Crystal & Space group & System & Method & Remark & Result \\
\hline
Mg$_{3}$PdAl & #59 & - & PET-MAD-S 1.6 (machine-learned potential) & - & volume 19.1 Å³/atom \\
ScTi$_{2}$PtN & #140 & (100) surface, 8.5 Å thick & r2SCAN & - & mean distance to the nearest neighbour 2.175 Å; distance between the film's outermost nuclei 7.449 Å; shortest distance between two atoms 1.966 Å \\
wurtzite-stannite Cu$_{2}$CdSiS$_{4}$ & - & W$_{\mathrm{Cd}}$ defect, 1 in every 4 substituted & PBEsol & - & substitution energy 3.86 eV \\
InAl$_{2}$P$_{2}$Sb & #44 & - & HSE06 & - & mean electron mass 0.18 m_e \\
Li$_{2}$CoGeS$_{4}$ & #7 & Al$_{\mathrm{Co}}$ defect, 1 in every 4 substituted & r2SCAN+rVV10 & - & calculated widest gap near the Fermi level 0.397 eV; calculated gap between filled and empty levels 0.159 eV \\
GaAl2N2P & P1 & Sc substituting for Al (site 3 of 4), 1 in 8 & r2SCAN+SOC & doubtful: it includes the strain energy of another functional's geometry & substitution energy -1.51 eV \\
LaSc2Rh9 & C2/m & (100) surface, 12.6 Å film & WC & - & density of states within about 0.2 eV of the Fermi level 1.029 states/eV per atom \\
MnSe$_{2}$O$_{5}$ & #15 & (001) surface, 12.7 Å thick & PBEsol & - & surface energy 0.20 J/m2 \\
ZrSbSe & #71 & - & PBEsol & - & density of states within about 0.2 eV of the Fermi level 0.179 states/eV per atom; shear modulus (Hill average) 52.97 GPa; Young's modulus (Hill average) 132.4 GPa; Poisson's ratio (Hill average) 0.250; longitudinal speed of sound in a polycrystal 4.714 km/s; transverse speed of sound in a polycrystal 2.722 km/s \\
Ga7P2As3Sb2 & P1 & neutral As vacancy (site 3 of 3), 28-atom cell, from the pure elements & r2SCAN+rVV10 & - & defect formation energy 3.36 eV \\
LaOH & #216 & - & HSE06 & - & calculated band gap 4.77 eV \\
FePtPdNi$_{5}$ & #47 & Pt$_{\mathrm{Pd}}$ (q = 0) defect, 32 atoms/cell & r2SCAN+rVV10 & - & density of states within about 0.4 eV of the Fermi level 0.882 states/eV per atom; spin polarisation near the Fermi level -64.58 %; net spin moment of the cell 30.85 μB; largest spin moment on one atom 3.261 μB \\